Formula; Space group; Case; Method; Remark; Effective mass of electrons [mₑ]; expt.
C7H3F2As; #11; -; r2SCAN+D4; -; 2.86; -
boron phosphide; #194; -1.5% biaxial strain in the (0001) plane; HSE06; -; 0.39; unstrained BP (zincblende, F-43m): electron mass 0.67 m_e (300 K)
C4H3BrN2; #14; at 1 GPa; MS-B86bl; -; 5.36; -
Na3Ba3Sb2Bi; #189; -; rVV10+U+SOC; -; 0.14; -
wurtzite-derived Mg2PN3; -; +1.2% biaxial strain in the (100) plane; mBEEF; -; 0.39; -
InCs2Br5; #123; -; HSE06; -; 0.52; -
RaSiCl6; #148; -; PBEsol; -; 0.62; -
ordered Mg0.5Zn0.5O; #156; +3% uniaxial strain along [11-20]; PBEsol; -; 0.24; -
sodium hydrosulfide; #67; -; rSCAN; -; 0.53; -
SnAs2O7; P63/m; -; r2SCAN; -; 0.44; -
H3CdSI3; P1; -; rev-vdW-DF2; -; 0.26; -
Lu2CCl2; R-3m; +2% uniaxial strain along [1-100], other dimensions held; r2SCAN+D3(BJ); doubtful; 0.51; -
CuKRbAs; #11; -; SOGGA; -; 0.26; -
lead carbonate; #59; at 8 GPa; rev-vdW-DF2; doubtful: two programs disagree under rev-vdW-DF2; 1.28; -
dichlorodifluoromethane; #43; at 2 GPa; HSE06+D3; -; 2.29; -
Ti3SrO7; #11; -1% uniaxial strain along [100]; r2SCAN; -; 1.76; -
calcium carbide; #139; -; PBEsol; -; 0.43; -
Al6Se5S; P3m1; at 1 GPa; TASK; doubtful; 0.52; -
B5PAs3Sb; #160; -1% biaxial strain in the (0001) plane; PBEsol; doubtful: the gap is so narrow that the bands may be inverted; 0.31; -
CrAuS2; #13; -; r2SCAN; not the ground state; 0.29; -
pseudobrookite-type TiSc2O5; -; -; PBEsol; -; 3.16; -
ReVMo2S8; #44; -1.2% biaxial strain in the (010) plane; r2SCAN+D3(BJ); doubtful; 0.68; -
Pb2BO3Br; P321; -; vdW-DF3-opt2; -; 0.92; -
Mn2GeSe4; #121; -2.4% uniaxial strain along [001], other dimensions held; r2SCAN; doubtful: it relaxed to a cell whose proportions differ from the given one's by over 8%; 0.87; -
C28H14O6; #14; at 8 GPa; SCC-DFTB+LJ (tight binding); doubtful; 6.43; -
Mg4ZnSe2Te3; #12; -; r2SCAN; -; 0.25; -
carbon diselenide; #136; at 3 GPa; HLE17; -; 1.04; -
C16H8F4I2N2O2; #2; -; HSE03+SOC; -; 1.67; -
SrB2PtO6; #148; -2.4% biaxial strain in the (0001) plane; mBJ; -; 2.10; -
GaScAg2S4; #121; -; r2SCAN; -; 1.06; -
C14H4S12; #2; -2% biaxial strain in the (001) plane; r2SCAN; -; 2.43; -
C6H13ClN2; #36; at 3 GPa; HSE06+D3(BJ); -; 1.06; -